Calculated properties

At the HISS level, oxygen vacancy near the SiO₂/GaN(11̄00) interface (0.7 Å into the amorphous SiO2 from interface 1, total charge 0, reaction: the O vacancy + H2 → 2 H on its cations) (remark: one path at one site in one model; an end point may not be fully relaxed; the path dips below its start; the end differs between HSE06 and r2SCAN; not checked against measurements) shows a reaction energy of 0.66 eV. At the r2SCAN+rVV10//rev-vdW-DF2 level, atomic H on RuAl(100), Al termination, precovered by 11.2 H per nm² (A = 1.61 nm²) (remark: the same calculation in rev-vdW-DF2 missed its lab check on clean surfaces) shows a formation energy relative to H₂(g) of -0.15 eV. According to HISS + one-dimensional multiphonon theory with HSE06 coupling, a Sb dopant on a Hf site (Sb_Hf) in zircon-type HfSiO₄ (net magnetization 0 μB (q = +1), 1 μB (q = 0)) (remark: one charge is never the lowest (negative U); from an extrapolated curve; other routes probably dominate; such values missed their lab check badly, and real capture can be far faster) has an electron capture cross section by direct multiphonon emission at 300 K for the defect in charge state +1 of 3e-23 cm². At the r2SCAN ΔSCF on HSE06 geometries level, an O atom (bonded to 1 Si at 1.68 Å and 2 In at 2.11 to 2.29 Å; 2.8 Å from the defect's centre; 0.3 Å into the amorphous SiO2 from the interface) at an O vacancy with added Cl (charge +1; 1.5 Å into the amorphous InGaZnO4 from the interface) in a stack of amorphous SiO₂/amorphous InGaZnO₄ heterostructure (remark: atoms' shifts narrowly missed their lab check; one small model of the interface) shows an O 1s core-level shift relative to the same atom in the defect-free structure of 0.71 eV. According to r2SCAN+rVV10, the etch step (*Ge)2(*GeH)Ge(SH) + HF(g) → (*Ge)2GeF(SH) + *GeH2 (HF breaking the Ge-Ge dimer bond) on (2×1)-reconstructed Ge(100) with SH/H-capped dimers (one of each per dimer), every SH on the same side of the row (Ge site with initial Ge–S 2.26 Å and Ge–Ge 2.45/2.46/2.50 Å, 1.28 nm² cell) (remark: not checked against measurements) has an energy of adsorption before the reaction step (negative if bound) of -0.50 eV and a product energy with respect to the separated reactants of -0.42 eV. At the r²SCAN level, V migration by the interstitial mechanism in TiAlN2 (space group I41/amd) (an ordered alloy) (remark: not checked against measurements; a lower, disordered structure isn't counted) shows an energy barrier for migration parallel to [001] of 0.80 eV, a migration barrier in all three dimensions of 0.98 eV and a solution energy at the highest saddle point, relative to bulk V of 9.23 eV. At the HSE06-D3(BJ)//r2SCAN+rVV10 level, the reaction O-H* + O-Ta(OEt)4* → (O)2Ta(OEt)3* + EtOH (later ligand exchange; following O-H* + Ta(OEt)5 → O-Ta(OEt)4* + EtOH; the grafted Ta is bonded to one O and one OH of the surface) on amorphous SiO₂ with a surface OH density of 4.1 nm⁻² (simulation cell of area 1.45 nm²) (remark: r2SCAN+rVV10 missed its lab check on barriers; one patch of a glass that a learned potential made) shows an activation energy Ea of 0.36 eV, a reverse activation energy relative to the adsorbed products of 0.59 eV and an overall barrier for reaction and desorption, taken as the largest uphill energy difference from any earlier to any later state of 0.89 eV. At the r2SCAN+rVV10 level, tetragonal (P42/nmc) ZrO2 with N on 1.56% of the anion sites and Cl on 1.56% of the anion sites (stress-free, Zr32O62NCl cell) (remark: this method missed its lab check; the tetragonal cell is distorted, and is tetragonal only on average; functionals disagree widely) shows an orientationally averaged static dielectric constant, clamped cell of 51.7, a minimum principal value of the static relative permittivity tensor at fixed strain of 19.6, an ε2^S (static, ε1^S ≤ ε2^S ≤ ε3^S, principal values) of 57.6 and a highest principal component of the static clamped-strain permittivity of 77.8. According to PBE0-D3(BJ)//ωB97X-D3(BJ), the gas-phase oxygen transfer NbCp(CO)3 + N2O → NbOCp(CO)3 + N2 (remark: the same calculation in ωB97M-V missed its lab check on activation energies; a far lower saddle may exist) has an enthalpic barrier at 298 K from infinitely separated reactants along the singlet reaction path of 0.5 kJ/mol. According to PBEsol ΔSCF on r2SCAN+rVV10 geometries, an F atom (bonded to 3 Pd of the surface; one of 2 alike) of reacted XeF2 (split into Xe (on Pd) and 2 × F (on Pd)) on bare (111)-oriented palladium surface (adsorbed at an areal density of 0.95/nm²) (remark: not checked against measurements; other products may be lower) has a F 1s BE shift (after adding the work function of the surface without adsorbates, reference: F attached to Xe in XeF₂ vapor) of -3.89 eV. At the ωB97X-D3(BJ) level, gaseous MoCl4(thf)2⁻ (quartet, anion of: tetrachlorobis(tetrahydrofuran)molybdenum) shows a Mo–Cl interatomic distance (central atom to ligand) of 2.434 angstrom, a Mo–O interatomic distance (central atom to ligand) of 2.143 angstrom, a Cl-Mo-Cl bond angle (min.) of 90 degrees, a largest Cl–Mo–Cl bond angle of 179 degrees, a smallest angle between Mo–Cl and Mo–O bonds at the same Mo atom of 89 degrees and a maximum bond angle θ(Cl-Mo-O) of 91 degrees. According to LAK on r2SCAN geometries, an O atom (bonded to 1 In, 1 Ga and 2 Zn; to 1 In, 1 Ga and 1 Zn without the defect; 3.18 Å from the defect) at interstitial H (charge +1; as a hydroxyl; nearest metals Ga at 2.4 Å, In at 2.6 Å, In at 2.7 Å, Zn at 2.8 Å and In at 3.0 Å) in amorphous oxide with a metal composition of In:Ga:Zn = 3:1:1 (remark: such values missed their lab check; a learned potential made the glass) has a C_Q (e²qQ/h) of ¹⁷O of -3.72 MHz. According to HSE06 ΔSCF on r2SCAN+rVV10 geometries, a C atom (in C5H7O2; bonded to 3 H and C; 2.8 Å above the adsorbate-free surface's top heavy atom) of reacted acetylacetone (enol) (split into C5H7O2 (on Ga) and H (on O)) on OH-terminated β-Ga₂O₃(010) with 5.8 terminal and 5.8 bridging hydroxyls per nm² (adsorbed at an areal density of 0.73/nm²) (remark: not checked against measurements; other products may be lower) has a C 1s BE shift from Hacac vapor (reference atom: C bonded to 3 H and C, heavy-neighbor distance 1.49 Å) of -0.52 eV. At the HSE06-D3(BJ)//r2SCAN+rVV10 level, the reaction OH* + N2H4 → NHNH2* + H2O (surface group's replacement) on hydroxylated rutile SnO2(110), with 4.7 terminal OH and 4.7 bridging OH per nm² (1.29 nm² cell) (remark: not checked against measurements; a spin crossing wasn't calculated; charge probably enters the slab's conduction band, so it's sensitive to the k-mesh and method; its electronic state is in doubt; sensitive to the slab's thickness) shows an activation barrier relative to the adsorbed state of 1.34 eV, an apparent barrier referenced to separated reactants of 0.65 eV and a reverse activation energy from the adsorbed products of 0.91 eV. At the HSE06 level, the vacancy-C pair (V_N–C_N) in zinc blende BN (charge +1, spin 1/2, about Cs symmetry, nucleus: B with 3 N at 1.50 Å, with the most spin) shows an e²qQ/h for ¹¹B of 3.25 MHz, a nuclear quadrupole coupling asymmetry η of 0.00, a net spin within the atom's Voronoi cell of 0.233 electrons, a net s-electron spin within the atom's projector augmented-wave sphere of 0.009 electrons and an integrated p spin density inside the atomic PAW sphere of 0.094 electrons. At the optB86b-vdW on r2SCAN geometries level, an Os dopant on a W site (Os_W) in WSi₂ (space group I4/mmm, tetragonal) (remark: not checked against measurements; may not be converged with the cell's size) shows a heat of solution of osmium (references: bulk Os and bulk W) of 0.81 eV. At the rev-vdW-DF2//r2SCAN+rVV10 level, TiSi₂(C54)(001), rearranged from the bare surface, at 7.7 adsorbed O per nm² (cell area 1.57 nm²) (remark: a rebuilt layer, which a real surface needn't reach) shows a work function of 4.93 eV and a modification-induced work function change, ΔΦ of 0.35 eV. According to binary-encounter-Bethe (BEB) theory on Hartree-Fock orbitals with an ωB97M-V threshold, gaseous FeBr2(CO) (name: dibromo(carbonyl)iron) (remark: not checked against measurements; its ionization threshold is unsure) has a total ionization cross section at an incident electron energy of 10 eV of 0.00650 Å² and a total ionization cross section at an incident electron energy of 12 eV of 0.531 Å². According to r2SCAN on r2SCAN+rVV10 geometries, a C atom (bonded to 3 H and N; one of 6 alike) of intact adsorbed HfCp(NMe2)3 on clean GaAs(110) surface (adsorbed at an areal density of 0.74/nm²) has an initial-state Bader charge of C (no core hole) of 0.31 e, a final-state Bader charge of C, including the core-hole charge of -0.82 e, an adsorbate Bader electron gain in the core-hole state (overstates charge transfer) of 0.17 and a spread of the C 1s initial-state shifts across like atoms (highest minus lowest) of 0.41 eV. At the r²SCAN level, an added Cl atom in NiSi (space group Pnma, orthorhombic) (on a Si site, having kicked out the Si atom) (remark: another form has nearly the same energy) shows a distance from the Cl defect atom to the nearest Si site of the perfect lattice of 0.45 angstrom. At the BEEF-vdW on rev-vdW-DF2 geometries level, an ordered monolayer of the phosphonic acid C12H27O3P (R-PO(OH)2 → RPO3H* + ½ H2, R = dodecyl) on bare (111)-oriented platinum surface (molecular coverage 5 nm⁻², 1 per periodic cell) (remark: not checked against measurements) shows a substrate work function before coating of 5.92 eV. According to HSE06-D3(BJ)//r2SCAN+rVV10, the reaction Sc(OCH3)* + CH3OH(g) → Sc(OCH3)2* + H* (on O) at a top Sc atom (originally bonded to 5 O) on bare bixbyite Sc2O3(111) (1.67 nm² cell) (remark: not checked against measurements; a state may be metastable) has a reaction energy of the ligand's uptake of -1.35 eV. At the PBEsol level, a Mg adatom on Hf(0001) shows a shortest interatomic distance to Hf at the top of the lowest hopping barrier of 2.97 angstrom, a zTS − z_top(clean) for the lowest-barrier hop of 2.41 angstrom and an absolute Hirshfeld spin moment of the adatom at the saddle point of the easiest hop of 0.00 μB. According to BEEF-vdW on rescaled rev-vdW-DF2 geometries, a single Ni_N substitution 0.8 Å below the N-terminated (101̄1) surface of ε-TaN (nickel relaxes away from the ideal site) (remark: the same calculation in rev-vdW-DF2 missed its lab check on pure metals) has a substitution energy (Ni taken from ferromagnetic solid Ni, N returned to gaseous NH3 minus 3/2 H2) of 1.61 eV and an energy change on moving the impurity to this site from an equivalent site 4.8 Å below the surface of -3.76 eV.